## rhombohedral MgTi$_{2}$O$_{4}$ (R3m, rhombohedral)
r²SCAN results
volumetric mass density: 4.01 g/cm3
energy above the convex hull of competing phases: 20 meV atom⁻¹
E$_{coh}$: 6.30 eV/atom
electronic density of states at the Fermi level N(E$_{F}$): 0.33 per eV per atom
measured: MgTi2O4 (spinel, Fd-3m): density 4.05 g/cm³ (pycnometry)

## hexagonal MgS (P6$_{3}$/mmc, hexagonal)
r²SCAN results
volumetric mass density: 2.22 g/cm3
energy above the convex hull of competing phases: 48 meV atom⁻¹
E$_{coh}$: 3.96 eV/atom
measured: MgS (Fm-3m): density 2.68 g/cm³ (pycnometry), cohesive energy 185 kcal/mol (six-coordinate structure)

## triclinic Ba$_{16}$CuZn$_{3}$Ga$_{4}$N$_{16}$ (P-1, triclinic)
optB86b-vdW results
volumetric mass density: 5.56 g/cm3
energy above the convex hull of competing phases: 35 meV atom⁻¹
electronic density of states at the Fermi level N(E$_{F}$): 0.25 per eV per atom

## CdGa2GeN4 (I-42m)
r2SCAN+rVV10 results
volumetric mass density: 6.53 g/cm3
energy above the convex hull of competing phases: 45 meV atom⁻¹
E$_{coh}$: 4.22 eV/atom

## orthorhombic CsSnBi (Cmc2$_{1}$, orthorhombic)
r²SCAN results
volumetric mass density: 5.78 g/cm3
energy above the convex hull of competing phases: 26 meV atom⁻¹
E$_{coh}$: 2.43 eV/atom

## tetragonal Sc$_{4}$GaGe$_{3}$O$_{4}$ (P-4m2, tetragonal)
r²SCAN results
volumetric mass density: 4.69 g/cm3
energy above the convex hull of competing phases: 99 meV atom⁻¹
E$_{coh}$: 5.75 eV/atom
electronic density of states at the Fermi level N(E$_{F}$): 0.26 per eV per atom

## hexagonal CrB$_{2}$ (P6$_{3}$/mmc, hexagonal)
r²SCAN results
volumetric mass density: 5.26 g/cm3
E$_{coh}$: 5.63 eV/atom
electronic density of states at the Fermi level N(E$_{F}$): 0.31 per eV per atom
measured: CrB2 (P6/mmm): density 5.1 g/cm³

## monoclinic HfZr$_{2}$Ta$_{2}$O$_{11}$ (C2, monoclinic)
r²SCAN results
volumetric mass density: 6.62 g/cm3
E$_{coh}$: 7.50 eV/atom

## 211 MAX phase Ta$_{2}$AlC
r²SCAN results
volumetric mass density: 11.67 g/cm3
energy above the convex hull of competing phases: 5 meV atom⁻¹
E$_{coh}$: 7.37 eV/atom
electronic density of states at the Fermi level N(E$_{F}$): 0.31 per eV per atom
measured: density 11.82 g/cm³

## tetragonal Ag$_{5}$TlSe (P4/nmm, tetragonal)
rev-vdW-DF2 results
volumetric mass density: 9.47 g/cm3
electronic density of states at the Fermi level N(E$_{F}$): 0.22 per eV per atom

## hexagonal Pa$_{3}$Tc$_{2}$PdSn$_{3}$ (P-62m, hexagonal)
r²SCAN results
volumetric mass density: 11.68 g/cm3
energy above the convex hull of competing phases: 38 meV atom⁻¹
E$_{coh}$: 5.51 eV/atom
electronic density of states at the Fermi level N(E$_{F}$): 0.89 per eV per atom

## monoclinic K$_{3}$Bi$_{2}$V$_{3}$O$_{12}$ (C2/c, monoclinic)
r²SCAN results
volumetric mass density: 4.62 g/cm3
energy above the convex hull of competing phases: -22 meV atom⁻¹
E$_{coh}$: 5.05 eV/atom

## TlIr3Sb2Te6 (C2/m)
r²SCAN results
volumetric mass density: 8.72 g/cm3
energy above the convex hull of competing phases: 91 meV atom⁻¹
E$_{coh}$: 3.81 eV/atom

## cubic LuC (Fm-3m, cubic)
r²SCAN results
volumetric mass density: 10.59 g/cm3
E$_{coh}$: 6.18 eV/atom
electronic density of states at the Fermi level N(E$_{F}$): 0.66 per eV per atom

## cubic ZrNi$_{4}$Zn (F-43m, cubic)
r²SCAN results
volumetric mass density: 8.60 g/cm3
energy above the convex hull of competing phases: -21 meV atom⁻¹
E$_{coh}$: 4.70 eV/atom
electronic density of states at the Fermi level N(E$_{F}$): 0.57 per eV per atom

## open-framework Si (Si24)
r²SCAN results
volumetric mass density: 2.25 g/cm3
energy above the convex hull of competing phases: 48 meV atom⁻¹
E$_{coh}$: 4.62 eV/atom
measured: density 2.163 g/cm³ (Si24); Si (Fd-3m): cohesive energy 4.63 eV per atom (0 K)

## cubic Ta$_{3}$Nb (Pm-3n, cubic)
r²SCAN results
volumetric mass density: 14.25 g/cm3
energy above the convex hull of competing phases: 79 meV atom⁻¹
E$_{coh}$: 7.50 eV/atom
electronic density of states at the Fermi level N(E$_{F}$): 0.83 per eV per atom

## monoclinic NiSi$_{3}$P$_{4}$ (Cm, monoclinic)
r²SCAN results
volumetric mass density: 3.16 g/cm3
energy above the convex hull of competing phases: 161 meV atom⁻¹
E$_{coh}$: 4.16 eV/atom

## tetragonal LaNi$_{2}$As$_{2}$ (I4/mmm, tetragonal)
r²SCAN results
volumetric mass density: 7.78 g/cm3
energy above the convex hull of competing phases: 41 meV atom⁻¹
E$_{coh}$: 4.69 eV/atom
electronic density of states at the Fermi level N(E$_{F}$): 0.50 per eV per atom

## tetragonal SrZnO$_{2}$ (I-4m2, tetragonal)
r²SCAN results
volumetric mass density: 5.82 g/cm3
energy above the convex hull of competing phases: 173 meV atom⁻¹
E$_{coh}$: 4.39 eV/atom

## rhombohedral WS$_{2}$
rev-vdW-DF2 results
volumetric mass density: 7.62 g/cm3
energy above the convex hull of competing phases: -892 meV atom⁻¹
measured: density 7.73 g/cm³ (3R)

## monoclinic GeSb (C2/m, monoclinic)
r2SCAN+rVV10 results
volumetric mass density: 5.73 g/cm3
energy above the convex hull of competing phases: 53 meV atom⁻¹
E$_{coh}$: 3.38 eV/atom

## AgGeSbSe3 (Cc)
r²SCAN results
volumetric mass density: 5.82 g/cm3
E$_{coh}$: 3.03 eV/atom

## monoclinic Pb$_{2}$YRuO$_{6}$ (C2/m, monoclinic)
r²SCAN results
volumetric mass density: 8.37 g/cm3
energy above the convex hull of competing phases: 42 meV atom⁻¹
E$_{coh}$: 5.18 eV/atom

## rhombohedral Sc$_{4}$B$_{4}$CO (R3m, rhombohedral)
PBEsol results
volumetric mass density: 3.95 g/cm3
energy above the convex hull of competing phases: 61 meV atom⁻¹
electronic density of states at the Fermi level N(E$_{F}$): 0.24 per eV per atom

## triclinic C$_{17}$H$_{50}$Br (P1, triclinic)
r2SCAN+rVV10 results
volumetric mass density: 0.90 g/cm3
energy above the convex hull of competing phases: 44 meV atom⁻¹
E$_{coh}$: 3.86 eV/atom
electronic density of states at the Fermi level N(E$_{F}$): 0.04 per eV per atom

## monoclinic Al$_{2}$Sn$_{3}$F$_{12}$ (C2/m, monoclinic)
r²SCAN results
volumetric mass density: 4.34 g/cm3
E$_{coh}$: 4.66 eV/atom

## orthorhombic Li$_{2}$BeCl$_{4}$ (Pnma, orthorhombic)
r²SCAN results
volumetric mass density: 2.07 g/cm3
energy above the convex hull of competing phases: -11 meV atom⁻¹
E$_{coh}$: 3.64 eV/atom

## rhombohedral WSb$_{6}$O$_{12}$ (R-3, rhombohedral)
r²SCAN results
volumetric mass density: 5.84 g/cm3
energy above the convex hull of competing phases: 33 meV atom⁻¹
E$_{coh}$: 4.59 eV/atom

## Ba4AgHgGeSb (R3m)
r²SCAN results
volumetric mass density: 6.19 g/cm3
energy above the convex hull of competing phases: 44 meV atom⁻¹
E$_{coh}$: 2.99 eV/atom

## monoclinic TaOBr$_{3}$ (C2/m, monoclinic)
r²SCAN results
volumetric mass density: 5.23 g/cm3
energy above the convex hull of competing phases: -13 meV atom⁻¹
E$_{coh}$: 4.62 eV/atom

## orthorhombic PbSe (Cmcm, orthorhombic)
rev-vdW-DF2 results
volumetric mass density: 8.26 g/cm3
energy above the convex hull of competing phases: 45 meV atom⁻¹
measured: PbSe (cubic, Fm-3m): density 8.15 g/cm³